HSE06 on r2SCAN geometries run on a-In2O3, In atom (bonded to 4 O and 1 H; to 5 O without the defect; 2.04 Å from the defect) at an O vacancy holding two H (charge 0; as two H on metals; the missing O was bonded to 3 In; nearest metals In at 2.2 Å, In at 2.3 Å, In at 2.4 Å, In at 3.2 Å and In at 3.2 Å) (remark: such values missed their lab check, which had only other elements; a learned potential made the glass) finished: C_Q (e²qQ/h) of ¹¹⁵In = -279 MHz
r2SCAN with semicore states run on amorphous In-Zn-O with In:Zn = 1:5, In atom (bonded to 6 O at 2.15 to 2.30 Å), defect-free, melt-quenched sample 6 (remark: such values missed their lab check, which had only other elements; a learned potential made the glass) finished: C_Q (e²qQ/h) of ¹¹⁵In = 159 MHz
LAK on r2SCAN geometries run on amorphous In-Zn-O with In:Zn = 2:1, In atom (bonded to 6 O at 2.09 to 2.40 Å), defect-free, melt-quenched sample 6 (remark: such values missed their lab check, which had only other elements; a learned potential made the glass) finished: C_Q (e²qQ/h) of ¹¹⁵In = -270 MHz
HSE06 on r2SCAN geometries run on amorphous In-Ga oxide (In:Ga = 2:1), In atom (with a share of the trapped electrons; neighbours O at 2.21, 2.25, 2.31, 2.35 and 2.40 Å; nearest metal In at 2.84 Å; 5.91 Å from the defect) at interstitial H (charge -1; as a hydroxyl; nearest metals In at 2.5 Å, In at 2.6 Å, In at 2.7 Å, Ga at 2.8 Å and Ga at 3.1 Å) (remark: such values missed their lab check, which had only other elements; a learned potential made the glass; metals trap two of the electrons, and in HSE06 such forms are almost never as stable as charge +1; includes a lasting rearrangement of the glass) finished: C_Q (e²qQ/h) of ¹¹⁵In = -248 MHz, EFG tensor asymmetry = 0.17
HSE06 on r2SCAN geometries run on amorphous In-Ga-Zn oxide (In:Ga:Zn = 1:2:1), In atom (bonded to 5 O; to 6 O without the defect; 2.31 Å from the defect) at an O vacancy holding one H (charge +1; as H on metal; the missing O was bonded to 2 In and 1 Ga; nearest metals Ga at 1.9 Å, In at 2.3 Å, In at 2.3 Å, Zn at 3.0 Å and In at 3.7 Å) (remark: such values missed their lab check, which had only other elements; a learned potential made the glass) finished: C_Q (e²qQ/h) of ¹¹⁵In = 93 MHz
r2SCAN with semicore states run on non-crystalline In–Ga–Zn oxide with [In]:[Ga]:[Zn] = 3:2:1, In atom (bonded to 6 O at 2.11 to 2.35 Å), defect-free, melt-quenched sample 6 (remark: such values missed their lab check, which had only other elements; a learned potential made the glass) finished: C_Q (e²qQ/h) of ¹¹⁵In = -231 MHz
HSE06 on r2SCAN geometries run on non-crystalline In–Ga–Zn oxide with [In]:[Ga]:[Zn] = 10:1:1, In atom (bonded to 5 O; 3.82 Å from the defect) at an O vacancy holding one H (charge +1; as H on metal; the missing O was bonded to 2 In and 1 Ga; nearest metals In at 1.8 Å, In at 2.2 Å, Ga at 2.8 Å, In at 3.2 Å and In at 3.6 Å) (remark: such values missed their lab check, which had only other elements; a learned potential made the glass) finished: C_Q (e²qQ/h) of ¹¹⁵In = -208 MHz
r2SCAN meta-GGA run on non-crystalline In–Ga–Zn oxide with [In]:[Ga]:[Zn] = 2:1:1, In atom (with a share of the trapped electrons; neighbours O at 2.12, 2.16, 2.29 and 2.34 Å; nearest metal In at 3.02 Å; 2.07 Å from the defect) at an O vacancy holding one H (charge -1; as H on metal; the missing O was bonded to 2 In and 1 Ga; nearest metals In at 2.0 Å, In at 2.1 Å, Ga at 2.1 Å, Zn at 2.7 Å and Zn at 3.2 Å) (remark: such values missed their lab check, which had only other elements; a learned potential made the glass; it may ionize in a larger cell; metals trap two of the electrons, and in HSE06 such forms are almost never as stable as charge +1) finished: C_Q (e²qQ/h) of ¹¹⁵In = 245 MHz, EFG tensor asymmetry = 0.41
r2SCAN meta-GGA run on amorphous In-Zn oxide (In:Zn = 1:1), In atom (bonded to 6 O; 2.57 Å from the defect) at interstitial H (charge +1; as a hydroxyl; nearest metals Zn at 2.2 Å, In at 2.6 Å, In at 2.7 Å, In at 2.7 Å and In at 2.9 Å) (remark: such values missed their lab check, which had only other elements; a learned potential made the glass; the sign means little, as η is near 1) finished: C_Q (e²qQ/h) of ¹¹⁵In = -222 MHz, EFG tensor asymmetry = 0.94
LAK on r2SCAN geometries run on non-crystalline In–Ga–Zn oxide with [In]:[Ga]:[Zn] = 5:1:6, In atom (bonded to 5 O; 2.65 Å from the defect) at an O vacancy holding one H (charge -1; as H on metal; the missing O was bonded to 3 In and 1 Zn; nearest metals Zn at 1.7 Å, In at 1.9 Å, In at 2.7 Å, Zn at 3.1 Å and In at 3.2 Å) (remark: such values missed their lab check, which had only other elements; a learned potential made the glass; metals trap two of the electrons, and in HSE06 such forms are almost never as stable as charge +1) finished: C_Q (e²qQ/h) of ¹¹⁵In = -116 MHz
LAK on r2SCAN geometries run on non-crystalline In–Ga–Zn oxide with [In]:[Ga]:[Zn] = 3:1:1, In atom (bonded to 5 O at 2.06 to 2.26 Å), defect-free, melt-quenched sample 7 (remark: such values missed their lab check, which had only other elements; a learned potential made the glass; the sign means little, as η is near 1) finished: C_Q (e²qQ/h) of ¹¹⁵In = -119 MHz
HSE06 on r2SCAN geometries run on amorphous In-Zn-O with In:Zn = 5:1, In atom (bonded to 5 O; 3.97 Å from the defect) at an O vacancy (charge +2; the missing O was bonded to 4 In; nearest metals In at 2.3 Å, In at 2.7 Å, In at 2.7 Å, In at 2.9 Å and In at 3.5 Å) (remark: such values missed their lab check, which had only other elements; a learned potential made the glass; includes a lasting rearrangement of the glass) finished: C_Q (e²qQ/h) of ¹¹⁵In = -155 MHz
HSE06 on r2SCAN geometries run on amorphous InGaZnO4 (cooled at 270 K/ps), In atom (bonded to 5 O; to 4 O without the defect; 3.96 Å from the defect) at an O vacancy with one H 4.6 Å away (charge +1; as H on metal; the missing O was bonded to 1 In and 3 Zn; the metals nearest to the vacant site are Zn at 1.9 Å, Zn at 2.3 Å, In at 2.6 Å, Zn at 2.9 Å and Ga at 3.2 Å) (remark: such values missed their lab check, which had only other elements; a learned potential made the glass; includes a lasting rearrangement of the glass) finished: C_Q (e²qQ/h) of ¹¹⁵In = -334 MHz
r2SCAN meta-GGA run on non-crystalline In–Ga–Zn oxide with [In]:[Ga]:[Zn] = 2:3:1, In atom (bonded to 6 O; 3.97 Å from the defect) at an O vacancy holding two H (charge 0; as two H on metals; the missing O was bonded to 2 In and 1 Ga; nearest metals Ga at 1.8 Å, In at 2.1 Å, In at 2.5 Å, Ga at 3.0 Å and Zn at 3.0 Å) (remark: such values missed their lab check, which had only other elements; a learned potential made the glass) finished: C_Q (e²qQ/h) of ¹¹⁵In = -114 MHz, EFG tensor asymmetry = 0.61
LAK on r2SCAN geometries run on amorphous In-Ga-O with In:Ga = 1:5, In atom (bonded to 5 O at 2.07 to 2.26 Å), defect-free, melt-quenched sample 8 (remark: such values missed their lab check, which had only other elements; a learned potential made the glass) finished: C_Q (e²qQ/h) of ¹¹⁵In = 194 MHz
LAK on r2SCAN geometries run on non-crystalline In–Ga–Zn oxide with [In]:[Ga]:[Zn] = 2:1:2, In atom (neighbours O at 2.05, 2.17, 2.17 and 2.28 Å; H at 1.77 Å; nearest metal Zn at 2.99 Å; 1.77 Å from the defect) at an O vacancy with one H 2.2 Å away (charge -1; as H on metal; the missing O was bonded to 3 In and 1 Ga; the metals nearest to the vacant site are Ga at 1.6 Å, In at 2.2 Å, In at 2.5 Å, In at 2.5 Å and Ga at 3.4 Å) (remark: such values missed their lab check, which had only other elements; a learned potential made the glass; it may ionize in a larger cell; metals trap two of the electrons, and in HSE06 such forms are almost never as stable as charge +1; the sign means little, as η is near 1) finished: C_Q (e²qQ/h) of ¹¹⁵In = -194 MHz, EFG tensor asymmetry = 0.97
LAK on r2SCAN geometries run on amorphous In-Ga-O with In:Ga = 1:1, In atom (neighbours O at 2.13, 2.15, 2.18 and 2.31 Å; H at 1.78 Å; nearest metal Ga at 3.18 Å; 1.78 Å from the defect) at an O vacancy holding one H (charge -1; as H on metal; the missing O was bonded to 2 In and 2 Ga; nearest metals Ga at 2.3 Å, In at 2.3 Å, Ga at 2.5 Å, In at 2.7 Å and Ga at 2.8 Å) (remark: such values missed their lab check, which had only other elements; a learned potential made the glass; it may ionize in a larger cell; metals trap two of the electrons, and in HSE06 such forms are almost never as stable as charge +1) finished: C_Q (e²qQ/h) of ¹¹⁵In = -266 MHz, EFG tensor asymmetry = 0.64
LAK on r2SCAN geometries run on amorphous In-Ga-O with In:Ga = 3:1, In atom (bonded to 6 O; 3.51 Å from the defect) at an O vacancy holding two H (charge 0; as two H on metals; the missing O was bonded to 2 In and 2 Ga; nearest metals Ga at 1.8 Å, In at 2.3 Å, Ga at 2.5 Å, In at 2.6 Å and Ga at 3.5 Å) (remark: such values missed their lab check, which had only other elements; a learned potential made the glass) finished: C_Q (e²qQ/h) of ¹¹⁵In = -82 MHz
LAK on r2SCAN geometries run on amorphous In-Ga-Zn oxide (In:Ga:Zn = 3:1:2), In atom (bonded to 6 O; 3.90 Å from the defect) at an O vacancy (charge +2; the missing O was bonded to 2 In and 1 Zn; nearest metals Zn at 2.2 Å, In at 2.3 Å, In at 2.4 Å, Zn at 2.7 Å and In at 3.0 Å) (remark: such values missed their lab check, which had only other elements; a learned potential made the glass; includes a lasting rearrangement of the glass) finished: C_Q (e²qQ/h) of ¹¹⁵In = -112 MHz
r2SCAN with semicore states run on non-crystalline In–Ga–Zn oxide with [In]:[Ga]:[Zn] = 1:1:4, In atom (bonded to 4 O at 2.03 to 2.10 Å), defect-free, melt-quenched sample 5 (remark: such values missed their lab check, which had only other elements; a learned potential made the glass) finished: C_Q (e²qQ/h) of ¹¹⁵In = -200 MHz
LAK on r2SCAN geometries run on non-crystalline In–Ga–Zn oxide with [In]:[Ga]:[Zn] = 4:1:1, In atom (bonded to 5 O at 2.10 to 2.22 Å), defect-free, melt-quenched sample 6 (remark: such values missed their lab check, which had only other elements; a learned potential made the glass) finished: C_Q (e²qQ/h) of ¹¹⁵In = 301 MHz
HSE06 on r2SCAN geometries run on amorphous In-Ga-O with In:Ga = 1:2, In atom (bonded to 5 O and 1 H; to 5 O without the defect; 2.45 Å from the defect) at interstitial H (charge -1; as H on metal; nearest metals Ga at 1.7 Å, In at 1.9 Å, In at 2.4 Å, Ga at 2.9 Å and Ga at 3.4 Å) (remark: such values missed their lab check, which had only other elements; a learned potential made the glass; usually not the lowest form at this charge) finished: C_Q (e²qQ/h) of ¹¹⁵In = -200 MHz
r2SCAN with semicore states run on non-crystalline In–Ga–Zn oxide with [In]:[Ga]:[Zn] = 5:1:3, In atom (bonded to 6 O at 2.09 to 2.35 Å), defect-free, melt-quenched sample 6 (remark: such values missed their lab check, which had only other elements; a learned potential made the glass) finished: C_Q (e²qQ/h) of ¹¹⁵In = -256 MHz
LAK on r2SCAN geometries run on amorphous In-Zn oxide (In:Zn = 1:3), In atom (bonded to 5 O; 3.66 Å from the defect) at interstitial H (charge +1; as a hydroxyl; nearest metals Zn at 2.4 Å, Zn at 2.4 Å, Zn at 2.5 Å, Zn at 2.5 Å and In at 3.0 Å) (remark: such values missed their lab check, which had only other elements; a learned potential made the glass; includes a lasting rearrangement of the glass; the sign means little, as η is near 1) finished: C_Q (e²qQ/h) of ¹¹⁵In = -55 MHz